DFT results

crystal	symmetry	theory	result
triclinic CrN$_{4}$H$_{10}$S$_{2}$O$_{8}$	P-1	r2SCAN+rVV10	electrons per atom (filled shells, Cr 3d) 4.4; band centre from the valence band top (filled shells, Cr 3d) -1.70 eV; electrons per atom (filled shells, N 2p) 3.5; band centre from the valence band top (filled shells, N 2p) -9.22 eV; electrons per atom (filled shells, H 1s) 0.4; band centre from the valence band top (filled shells, H 1s) -9.86 eV
rhombohedral BiTlS$_{2}$	R-3m	r2SCAN+rVV10	electron mass (in the ab plane) 0.19 m_e; electron mass (along c) 0.25 m_e
monoclinic Fe$_{3}$Se$_{4}$S$_{2}$	Pm	r²SCAN	hole mass (at 18° from [10−1]) 0.58 m_e; hole mass (along b) 1.2 m_e; hole mass (at 4° from [101]) 1.5 m_e
monoclinic AlPt$_{2}$Ba$_{2}$	C2/c	r²SCAN	colour CIELAB (L*) 78; colour CIELAB (a*) 1; colour CIELAB (b*) 11; colour CIELAB (C*) 11